Computed values

PBEsol run on In1 P1 (space group F-43m, No. 216), ordered alloy formed by replacing 1 out of every 8 In atoms with Be, neutral In7BeP8 supercell, space group F-43m, (111)[11-2] shear, all other stress components relaxed (remark: not checked against measurements; earlier instabilities weren't tested) finished: ideal shear strength (first maximum of the true stress) = 4.17 GPa, γ_eng at τ_peak = 35 %, change in ideal shear strength relative to the pure host = 4.8 %
r2SCAN run on As on Si's site near the interface of pseudomorphic Si0.75Ge0.25 on Si(001), 2.0 Å into the Si from interface 1, at a site bonded to 4 Si (remark: one site in one model; shallow levels aren't counted) finished: charge state stable throughout the band gap of Si0.75Ge0.25 = 1 e